First-principles data

DFT (PBEsol) run on ordered Ga0.2Al0.8N in #87, Pb_{Ga} defect, 1 in every 4 substituted (remark: doubtful) finished: total magnetization of the cell = 0.480 μB, largest on-site spin moment = 0.133 μB